DFT results

When monoclinic hafnium dioxide (space group P21/c) ([001], [010] shear strain component = +3.38%) is calculated with GW (G0W0@r2SCAN), the calculated band gap is 5.85 eV. In experiments on unstrained HfO2 (monoclinic, P21/c), the band gap is 5.7 eV.
When niobium subcarbide (space group P-3m1) is calculated with rSCAN, the calculated band gap is 0.00 eV. When NbC0.5 (alloy, orthorhombic) is measured, the band gap is 0 eV (a metal, no gap).
When CdRbP (space group P-6m2) (cell parameters taken from CsCdP) is calculated with HSE03, the calculated band gap is 0.45 eV.
When Ni2C (space group P-62m) (on the lattice of Ni2B) is calculated with HISS, the calculated band gap is 0.00 eV.
We ran PBE0-1/3 on Cs2LiAlCl6 (space group Fm-3m) (at 1 GPa) and found that its calculated band gap is 6.88 eV.
When Sn2CaTe3 (space group Immm) is calculated with HLE17, the calculated band gap is 1.11 eV.
When ScCdGa (space group P-6m2) is calculated with PBEsol, the calculated band gap is 0.00 eV.
We ran HSE06 on TiRuRh2 (space group P4/mmm) (on the lattice of TiRuNi2) and found that its calculated band gap is 0.00 eV.
We ran HSE06 on BiMgCa2As (space group Cmc21) and found that its calculated band gap is 1.11 eV.
When CaZnP (space group C2/m) (+3% uniaxial strain along [010], other dimensions held) is calculated with HSE06, the calculated band gap is 1.13 eV.
When BiCuRb2 (space group Cmcm) is calculated with r2SCAN+SOC, the calculated band gap is 0.90 eV.
We ran optB88-vdW on 1T-platinum(IV) sulfide (+3% biaxial (10-10) strain at constant perpendicular cell length) and found that its calculated band gap is 0.51 eV. In experiments on unstrained PtS2 (P-3m1), the band gap is 0.95 eV (layer-type structure).
When Sn5Mg (space group P-62m) (under uniaxial strain of +2.25% in the [0001] direction) is calculated with optB88-vdW, the calculated band gap is 0.00 eV.
When Ti3MoWAl (space group I4/mmm) is calculated with HISS, the calculated band gap is 0.00 eV.
When rock-salt strontia (-2.4% (110) biaxial strain) is calculated with HSE12s, the calculated band gap is 4.91 eV. In the lab, unstrained SrO (Fm-3m) shows a band gap of 6.0 eV.
When Zn3Sr2BaO6 (space group C2) (pressure: 6 GPa) is calculated with HSE06, the calculated band gap is 4.09 eV.
When SnGeSSe (space group R3m) (+3% (0001) biaxial strain) is calculated with PBEsol, the calculated band gap is 0.00 eV.
When SnTl2ZnP4 (space group I-42m) is calculated with LDA, the calculated band gap is 0.00 eV.
When In2ZnHfLi2 (space group I4mm) is calculated with r2SCAN, the calculated band gap is 0.00 eV.
We ran HSE06 on MoZn3 (space group Pmm2) and found that its calculated band gap is 0.00 eV.
We ran LDA on ZrHf2S2Se4 (space group P3m1) (on the lattice of ZrPt2S2Se4) and found that its calculated band gap is 0.00 eV.
We ran GW (G0W0@r2SCAN) on B3 beryllium sulphide (-1% (111) biaxial strain) and found that its calculated band gap is 4.62 eV. In the lab, unstrained BeS (F-43m) shows a band gap of 5.5 eV.
When Al5InAs3Sb3 (space group P3m1) is calculated with revM11, the calculated band gap is 5.18 eV.
We ran r2SCAN on GaInPAs (space group Pm) and found that its calculated band gap is 0.72 eV.